Simulation summary

Calculations on a Ga atom occupying a Si lattice site (GaSi) (next to 1 Ge, 4 Si and 5 W) in W₃Ge₂Si₄ [C2/m, monoclinic] (dopant: Ga, 12.5%) with PBEsol yield a lattice parameter a of 12.17 angstrom, a unit-cell edge length b of 4.584 angstrom, a c-axis lattice parameter of 4.608 angstrom, an average bond length at the dopant site (10 nearest neighbors) of 2.664 angstrom and a ΔV_atom/V_atom of 0.910 %. Calculations on α-gallia [R3̄c, rhombohedral] with PBEsol yield a lattice parameter a of 5.006 angstrom, a c-axis lattice parameter of 13.46 angstrom, a theoretical density of 6.394 g cm⁻³, an average distance from each atom to its closest neighbor of 1.932 angstrom and a minimum atomic pair distance r_min of 1.932 angstrom. Experiment gives it a = 4.979, c = 13.429 Å (α (corundum type), 297 K, X-ray diffraction) and a density of 6.4 g/cm³ (α). With PBEsol, we obtain for PbSi₂Ge₃ [Cm, monoclinic] a lattice parameter a of 7.105 angstrom, a unit-cell edge length b of 12.23 angstrom, a c-axis lattice parameter of 4.054 angstrom, a theoretical density of 5.525 g cm⁻³, an average distance from each atom to its closest neighbor of 2.444 angstrom and an average distance from Pb to its 4 nearest neighbors of 2.697 angstrom. Calculations on Ga substituting for In in In [I4/mmm] (12.5% Ga) with PBE yield a lattice parameter a of 3.399 angstrom, a c-axis lattice parameter of 4.569 angstrom, an average bond length at the dopant site (12 nearest neighbors) of 3.343 angstrom and a ΔV_atom/V_atom of -3.624 %.